Se2SnZn (space group R3m), two-dimensional (2D) nanosheet, 3 monolayers by PBE+D3(BJ) → average nearest-neighbor distance 2.563 Å, geometric thickness (center to center of the outermost atoms) 20.53 Å, mean layer spacing 7.830 Å
(100)-oriented ThCr2Si2-type Co2ScSi2 surface, 7.5 Å thick film by DFT (PBEsol) → average nearest-neighbor distance 2.335 Å, extent of the slab's atomic coordinates along the surface normal 5.883 Å, minimum distance between any two atoms 2.201 Å
(11-20)-oriented Ag2BrCl3Li2 surface (space group R3m), 3.8 Å thick film by DFT (PBEsol) → average nearest-neighbor distance 2.367 Å, extent of the slab's atomic coordinates along the surface normal 2.751 Å, minimum distance between any two atoms 2.319 Å
FeNi, (001)-oriented film, roughly 9 Å in thickness, a {110} face of the cubic parent, outermost iron substituted with copper by DFT (PBE) → average nearest-neighbor distance 2.451 Å, geometric thickness (center to center of the outermost atoms) 7.513 Å, distance from a substituted site to the nearest host atom in the film 2.492 Å
(11-20)-oriented AgCo surface (space group R-3m), 8.1 Å thick film by DFT (PBE) → average nearest-neighbor distance 2.506 Å, extent of the slab's atomic coordinates along the surface normal 7.122 Å, minimum distance between any two atoms 2.286 Å
CdHgZn3S5 (space group R3m), (11-20) surface, 5.9 Å film by DFT (PBEsol) → average nearest-neighbor distance 2.336 Å, extent of the slab's atomic coordinates along the surface normal 4.605 Å, minimum distance between any two atoms 2.246 Å
(001)-oriented Au2Sc surface (space group I4/mmm), 8.8 Å thick film by DFT (PBE) → average nearest-neighbor distance 2.906 Å, extent of the slab's atomic coordinates along the surface normal 7.356 Å, minimum distance between any two atoms 2.893 Å
(010)-oriented HfO4Si surface (space group Cmmm), 13.0 Å thick film by DFT (PBEsol) → average nearest-neighbor distance 1.855 Å, extent of the slab's atomic coordinates along the surface normal 12.37 Å, minimum distance between any two atoms 1.747 Å
SiTi, (010)-oriented film, around 13 angstroms thick, outermost titanium swapped out for zirconium by DFT (PBE) → average nearest-neighbor distance 2.642 Å, geometric thickness (center to center of the outermost atoms) 11.13 Å, distance from a substituted site to the nearest host atom in the film 2.657 Å
wurtzite InSb (space group P63mc), (10-10) surface, 8.0 Å film by DFT (PBEsol) → average nearest-neighbor distance 2.791 Å, extent of the slab's atomic coordinates along the surface normal 5.960 Å, minimum distance between any two atoms 2.757 Å
CoSO (space group P3m1), sheet, 2 layers by PBE+D3(BJ) → average nearest-neighbor distance 2.025 Å, geometric thickness (center to center of the outermost atoms) 6.778 Å, mean layer spacing 4.574 Å
(11-20)-oriented AlAsGaN surface (space group P3m1), 3.6 Å thick film by DFT (PBE) → average nearest-neighbor distance 1.973 Å, extent of the slab's atomic coordinates along the surface normal 2.902 Å, minimum distance between any two atoms 1.806 Å